First-principles data

| crystal | space group | case | measured | functional | remark | result |
|---|---|---|---|---|---|---|
| monoclinic Cs2SrSnGeSe4 | Cm | - | - | r²SCAN | doubtful | hole mass (harmonic mean over directions) 0.544 m_e |
| hexagonal YHI2 | P63/mmc | - | - | rev-vdW-DF2+SOC | - | hole mass (harmonic mean over directions) 1.464 m_e |
| γ-Bi2Sn2O7 | - | - | - | r²SCAN | - | hole mass (harmonic mean over directions) 3.277 m_e |
| cinnabar (HgS) | P3221 | - | - | TASK | - | hole mass (harmonic mean over directions) 1.268 m_e |
| cubic C4H12Br4FeP | F-43m | at a pressure of 2 GPa | - | r2SCAN+D3(BJ) | - | hole mass (harmonic mean over directions) 0.891 m_e; largest spin moment on one atom 3.829 μB |
| K2NiF4-type Sr2TiO4 | - | +1.5% (001) biaxial strain, out-of-plane dimension fixed | - | mBJ | - | hole mass (harmonic mean over directions) 1.849 m_e |
| rhombohedral GaAl4P4As | R3m | - | - | GGA-PBEsol | - | hole mass (harmonic mean over directions) 0.329 m_e; median energy of the optical transitions 4.490 eV |
| monoclinic LiIn2S3I | Cm | - | - | rSCAN | doubtful | hole mass (harmonic mean over directions) 0.967 m_e |
| tetragonal Sr4ZnCdSi4O2S12 | P-4 | - | - | GGA-PBEsol | doubtful | hole mass (harmonic mean over directions) 1.146 m_e |
| HfZr2SSe5 | P3m1 | - | - | TASK | - | hole mass (harmonic mean over directions) 0.330 m_e |
| SO2 | Aea2 | at 1.5 GPa | - | PBEsol+D3(BJ) | - | hole mass (harmonic mean over directions) 1.726 m_e |
| InScN2 | P-3m1 | - | - | HLE16 | - | hole mass (harmonic mean over directions) 0.339 m_e |
| Ca3GeSe4 | P4/mmm | - | - | TASK | - | hole mass (harmonic mean over directions) 0.159 m_e |
| triclinic C22H8S6 | P-1 | at a pressure of 1 GPa | - | EV93 | - | hole mass (harmonic mean over directions) 2.936 m_e |
| CH7Ga3O | P-1 | -3.6% biaxial strain in the (010) plane | - | rVV10 | - | hole mass (harmonic mean over directions) 1.003 m_e; energy relative to the unstrained cell 1.248 meV/atom; mean in-plane stress, positive in tension -0.269 GPa |
| SnHg3S4 | P-43m | +1% biaxial strain in the (001) plane | - | GGA-PBEsol | doubtful: the gap is so narrow that the bands may be inverted | hole mass (harmonic mean over directions) 0.975 m_e |
| Bi7SbTe12 | Pm | - | - | PBEsol+D3 | - | hole mass (harmonic mean over directions) 0.268 m_e |
| orthorhombic GaLuO3 | Cmcm | - | - | AM05 | - | hole mass (harmonic mean over directions) 1.062 m_e |
| monoclinic C10Br8 | P21/c | - | - | rVV10 | - | hole mass (harmonic mean over directions) 1.542 m_e; shear modulus (Hill average) 4.57 GPa; Young's modulus (Hill average) 12.38 GPa; Poisson's ratio (Hill average) 0.355 |
| monoclinic MgCd2Zn3Te6 | Cm | -1.5% biaxial strain parallel to (010) | - | r²SCAN | - | hole mass (harmonic mean over directions) 0.281 m_e; energy relative to the unstrained cell 3.790 meV/atom; mean in-plane stress, positive in tension -1.197 GPa |
| RaMgSbH | P3m1 | on the lattice of RaMgAsH | - | r2SCAN+SOC | - | hole mass (harmonic mean over directions) 0.384 m_e |
| ZrTeS4 | P2/m | - | - | MS0 | - | hole mass (harmonic mean over directions) 0.222 m_e |
| cubic Sr2CdSeO6 | Fm-3m | - | - | GGA-PBEsol | doubtful | hole mass (harmonic mean over directions) 1.191 m_e |
| baddeleyite-type TiO2 | - | - | TiO2 (anatase, I41/amd): hole mass 0.8 m_e | mBEEF | - | hole mass (harmonic mean over directions) 1.077 m_e |
| scheelite-type LuVO4 | I41/a | -0.8% biaxial strain parallel to (001) | - | r²SCAN | - | hole mass (harmonic mean over directions) 2.062 m_e; energy relative to the unstrained cell 1.781 meV/atom; mean in-plane stress, positive in tension -2.638 GPa |
| triclinic Zn3CdGa2N2O4 | P1 | +0.75% uniaxial deformation along [100] | - | r²SCAN | - | hole mass (harmonic mean over directions) 0.498 m_e; energy relative to the unstrained cell 0.442 meV/atom; uniaxial stress, positive in tension 1.595 GPa |
| trigonal CaK2Se2 | P-3m1 | -0.8% biaxial strain parallel to (10-10) | - | PBEsol+D3(BJ) | doubtful | hole mass (harmonic mean over directions) 2.312 m_e |
| trigonal Ba2Sc3GaO8 | P3 | - | - | LDA+U | doubtful | hole mass (harmonic mean over directions) 4.393 m_e |
| Al4SiGeS10 | P1 | - | - | r²SCAN | doubtful | hole mass (harmonic mean over directions) 1.173 m_e |
| 3R-MoSe2 | R3m | -1% uniaxial strain along [0001] | MoSe2 (phase not stated): hole mass 0.67 m_e (monolayer, spin-resolved, lighter of two spin-split valence bands) | HLE17 | - | hole mass (harmonic mean over directions) 1.077 m_e |
| trigonal PbHg2S3 | P3m1 | - | - | GGA-PBEsol | doubtful | hole mass (harmonic mean over directions) 0.691 m_e |
| orthorhombic HfO3 | Cmcm | +0.5% biaxial strain parallel to (010) | - | rev-vdW-DF2 | doubtful | hole mass (harmonic mean over directions) 3.280 m_e |